First-principles data

At the OFR2 level, monoclinic Al2GaInSb2As2 (space group P2, no. 3) (superlattice with 1/1 periodicity) (remark: doubtful: it includes the strain energy of another functional's geometry) shows a formation energy of 0.0 eV per atom.